Computed values

* CuLa3 (#123), Sr_{La} (12-fold site), 1/24 substitution: GGA-PBEsol near-Fermi-level density of states (DOS, window half-width ≈ 0.4 eV) 1.296 states/eV per atom
* Sn3Au2 (#167), Pt_{Au}, 1/12 substitution: OFR2 near-Fermi-level density of states (DOS, window half-width ≈ 0.4 eV) 0.450 states/eV per atom
* SnPtPd (#189), Ag_{Pt}, 1/9 substitution: HSE06 hybrid DFT near-Fermi-level density of states (DOS, window half-width ≈ 0.4 eV) 0.186 states/eV per atom
* Ti3SiC (#62): GGA-PBEsol near-Fermi-level density of states (DOS, window half-width ≈ 0.4 eV) 0.629 states/eV per atom, shear modulus (VRH average) 118.7 GPa, Young's modulus (Voigt–Reuss–Hill average) 289.4 GPa, νH 0.219, polycrystalline longitudinal sound velocity 8.430 km s⁻¹, polycrystalline transverse sound velocity 5.059 km s⁻¹
* Ti2Hf3C5 (#71), neutral V_{C} (site 3 of 3), 30-atom supercell: r2SCAN meta-GGA near-Fermi-level density of states (DOS, window half-width ≈ 0.4 eV) 0.167 states/eV per atom
* Al3GaCu4Y2 (#21), Zn_{Al} (4-fold site), 1/9 substitution: HSE06 hybrid DFT near-Fermi-level density of states (DOS, window half-width ≈ 0.4 eV) 0.413 states/eV per atom
* ScAg3Zn2 (P63/mmc), Zr substituting for Sc, 1 in 6: GGA-PBEsol near-Fermi-level density of states (DOS, window half-width ≈ 0.4 eV) 0.513 states/eV per atom
* IrCa3Ba (#166), Sr_{Ba}, 1/7 substitution: r2SCAN meta-GGA near-Fermi-level density of states (DOS, window half-width ≈ 0.4 eV) 0.713 states/eV per atom